Calculated properties

| compound | symmetry | case | method | result |
|---|---|---|---|---|
| orthorhombic CaSnPbTe3 | Imm2 | - | evGW@r2SCAN | calculated band gap 1.31 eV |
| tetragonal LaY2Cu | P4/mmm | - | SevenNet-0 (machine-learned potential) | volume 28.4 Å³/atom |
| Sr2K2AsPO8 | Amm2 | - | DFT-r2SCAN | volume 15.7 Å³/atom |
| orthorhombic Ca2NiPtGa | Imm2 | under 1.5 GPa pressure | DFT-r2SCAN | volume 19.7 Å³/atom |